DFT results

compound; space group; theory; vertex-corrected QSGW band gap [eV]; minimum vertical gap Eg,dir at the vertex-corrected QSGW level [eV]
rhombohedral InSiSe₃; R3̄, #148; QSGW with the vertex; 2.01; 2.43
tetragonal AlC₂P; I4̄2d, #122; QSGW with the vertex; 2.62; 2.62
HfP2S6; R3; QSGW with the vertex; 3.46; 3.50